| compound | symmetry | case | functional | calculated Eg^dir [eV] |
|---|---|---|---|---|
| Mg2Pb2SSe3 | P4mm | (110) biaxial strain, ε∥ = +3%, ε⊥ = 0 | LDA | 0.893 |